Compound, Space group, Theory, Atomic volume [Å^3/atom]
MgMnCu4Cd2, #123, vdW-DF2, 16.8